Calculated properties

Task: estimate the PBEsol on HSE06 geometries result for Mg on Si's site in diamond cubic Si (Fd-3m) (charge +1, spin 3/2, about Td symmetry) (remark: a mean over unlike nuclei or directions).
Answer: total spin population on the Mg atoms 0.24 electrons and total spin population on the Si atoms 2.76 electrons

Task: estimate the HSE06 hybrid DFT result for N_O in magnesium oxide (MgO) (Fm-3m) (S = 1/2 center, net charge 0, point symmetry ~D3d).
Answer: total spin population on the Mg atoms 0.07 electrons, total spin population on the N atoms 0.79 electrons and total spin population on the O atoms 0.14 electrons

Task: estimate the HSE06 hybrid DFT result for Mg_Ti in rutile TiO2 (q = -1, S = 1/2, approximate Cs symmetry) (remark: this charge is never the stable one).
Answer: total spin population on the Mg atoms 0.00 electrons, total spin population on the O atoms 1.05 electrons and total spin population on the Ti atoms -0.05 electrons

Task: estimate the r2SCAN on HSE06 geometries result for the N_O–Mg_Si center in quartz (SiO2) (P3221) (q = 0, S = 1/2, approximately C1 symmetry).
Answer: total spin population on the Mg atoms 0.00 electrons, total spin population on the N atoms 0.71 electrons, total spin population on the O atoms 0.27 electrons and total spin population on the Si atoms 0.02 electrons

Q: What does PBEsol on HSE06 geometries give for Mg on Si's site next to a vacancy of N in β-Si3N4 (P63/m) (charge 0, spin 1/2, on the N site with 3 Si at a mean 1.73 Å, about Cs symmetry) (remark: this charge is never the stable one)?
A: The total spin population on the Mg atoms is 0.11 electrons, the total spin population on the N atoms is 0.38 electrons and the total spin population on the Si atoms is 0.51 electrons.